1. gaseous Sn(OH)(OiPr), name: hydroxo(isopropoxo)tin: binary-encounter-Bethe (BEB) theory on G0W0 levels//ωB97X-D3(BJ) (remark: not checked against measurements) Maxwellian EII rate coefficient at kT_e = 2 eV 3.8e-16 m³/s, Maxwellian EII rate coefficient at kT_e = 3 eV 3.2e-15 m³/s, Maxwellian EII rate coefficient at kT_e = 5 eV 2.2e-14 m³/s, Maxwellian EII rate coefficient at kT_e = 10 eV 1.1e-13 m³/s
2. gaseous Co(acac)3, name: tris(acetylacetonato)cobalt: binary-encounter-Bethe (BEB) theory on G0W0 levels//ωB97X-D3(BJ) (remark: not checked against measurements) Maxwellian EII rate coefficient at kT_e = 2 eV 1.6e-15 m³/s, Maxwellian EII rate coefficient at kT_e = 3 eV 1.1e-14 m³/s, Maxwellian EII rate coefficient at kT_e = 5 eV 6.8e-14 m³/s, Maxwellian EII rate coefficient at kT_e = 10 eV 3.5e-13 m³/s
3. gaseous N2H, name: diazenyl radical: binary-encounter-Bethe (BEB) theory on G0W0 levels//ωB97X-D3(BJ) (remark: not checked against measurements) Maxwellian EII rate coefficient at kT_e = 2 eV 7.1e-17 m³/s, Maxwellian EII rate coefficient at kT_e = 3 eV 5.5e-16 m³/s, Maxwellian EII rate coefficient at kT_e = 5 eV 3.7e-15 m³/s, Maxwellian EII rate coefficient at kT_e = 10 eV 2.1e-14 m³/s
4. gaseous SiCpCl, name: chloro(cyclopentadienyl)silicon: binary-encounter-Bethe (BEB) theory on G0W0 levels//ωB97X-D3(BJ) (remark: not checked against measurements) Maxwellian EII rate coefficient at kT_e = 2 eV 7.4e-16 m³/s, Maxwellian EII rate coefficient at kT_e = 3 eV 5.3e-15 m³/s, Maxwellian EII rate coefficient at kT_e = 5 eV 3.1e-14 m³/s, Maxwellian EII rate coefficient at kT_e = 10 eV 1.5e-13 m³/s
5. gaseous MnCl, name: manganese monochloride: binary-encounter-Bethe (BEB) theory on G0W0 levels//ωB97X-D3(BJ) (remark: not checked against measurements) Maxwellian EII rate coefficient at kT_e = 2 eV 4.5e-16 m³/s, Maxwellian EII rate coefficient at kT_e = 3 eV 2.8e-15 m³/s, Maxwellian EII rate coefficient at kT_e = 5 eV 1.5e-14 m³/s, Maxwellian EII rate coefficient at kT_e = 10 eV 6.4e-14 m³/s
6. gaseous BH2Me, name: methylborane: binary-encounter-Bethe (BEB) theory on G0W0 levels//ωB97X-D3(BJ) (remark: not checked against measurements) Maxwellian EII rate coefficient at kT_e = 2 eV 7.2e-17 m³/s, Maxwellian EII rate coefficient at kT_e = 3 eV 8.2e-16 m³/s, Maxwellian EII rate coefficient at kT_e = 5 eV 6.7e-15 m³/s, Maxwellian EII rate coefficient at kT_e = 10 eV 3.9e-14 m³/s
7. gaseous Ga(O2CH)3, name: tris(formato)gallium: binary-encounter-Bethe (BEB) theory on G0W0 levels//ωB97X-D3(BJ) (remark: not checked against measurements) Maxwellian EII rate coefficient at kT_e = 2 eV 1.5e-16 m³/s, Maxwellian EII rate coefficient at kT_e = 3 eV 1.7e-15 m³/s, Maxwellian EII rate coefficient at kT_e = 5 eV 1.4e-14 m³/s, Maxwellian EII rate coefficient at kT_e = 10 eV 9.1e-14 m³/s
8. gaseous SiH2(NHtBu), name: (tert-butylamido)dihydridosilicon: binary-encounter-Bethe (BEB) theory on G0W0 levels//ωB97X-D3(BJ) (remark: not checked against measurements) Maxwellian EII rate coefficient at kT_e = 2 eV 7e-16 m³/s, Maxwellian EII rate coefficient at kT_e = 3 eV 4.6e-15 m³/s, Maxwellian EII rate coefficient at kT_e = 5 eV 2.7e-14 m³/s, Maxwellian EII rate coefficient at kT_e = 10 eV 1.3e-13 m³/s